Cd<sub>4</sub>S<sub>3</sub>Se (P3m1), gold substituting for cadmium (site 4 of 4), 6.25% Au-doped by DFT-PBE (remark: doubtful) -> net spin moment of the cell 0.444 μB, largest spin moment on one atom 0.111 μB
ferroelectric LiTaO3 (R3c), W substituting for Ta, 1 in 8 by DFT-PBE (remark: doubtful) -> net spin moment of the cell 0.333 μB, largest spin moment on one atom 0.108 μB